Simulation summary

a single Cu adatom on monolayer WSe2 under 3% of biaxial tension | DFT (PBEsol) (remark: the same calculation in r2SCAN+rVV10 missed its lab check on metal adatoms) | adatom adsorption energy, E_ads = E(slab+atom) − E(slab) − E(atom) -1.473 eV
C monomer on Au(111) | r²SCAN+rVV10 (remark: not checked against measurements) | adatom adsorption energy, E_ads = E(slab+atom) − E(slab) − E(atom) -4.290 eV
a single W adatom on Cu(111) with Au in a quarter of its top layer | DFT (PBEsol) (remark: the same calculation in r2SCAN+rVV10 missed its lab check on metal adatoms; the added element's arrangement is assumed) | adatom adsorption energy, E_ads = E(slab+atom) − E(slab) − E(atom) -3.642 eV
W/Pt(111) (single W adatom, 0.25 ML N) | DFT (PBEsol) (remark: the same calculation in r2SCAN+rVV10 missed its lab check on metal adatoms; the adatom is metastable, as it's lower once it enters or rearranges the surface; the added element's arrangement is assumed) | adatom adsorption energy, E_ads = E(slab+atom) − E(slab) − E(atom) -7.534 eV
B monomer on Mo(100) | DFT (PBEsol) (remark: not checked against measurements) | adatom adsorption energy, E_ads = E(slab+atom) − E(slab) − E(atom) -8.119 eV
Co monomer on Rh(110) | RPBE (remark: the same calculation in r2SCAN+rVV10 missed its lab check on metal adatoms) | adatom adsorption energy, E_ads = E(slab+atom) − E(slab) − E(atom) -3.850 eV
isolated Al adatom on clean β-Si3N4(0001) | r²SCAN+rVV10 (remark: this method missed its lab check on metal adatoms; it lies within the top layers, so is no ordinary adatom; the surface is metastable, as it has a lower form) | adatom adsorption energy, E_ads = E(slab+atom) − E(slab) − E(atom) -5.184 eV
single C adatom on one-layer MoTe2 | DFT (PBEsol) (remark: not checked against measurements; the adatom is metastable, as it's lower once it enters or rearranges the surface) | adatom adsorption energy, E_ads = E(slab+atom) − E(slab) − E(atom) -3.788 eV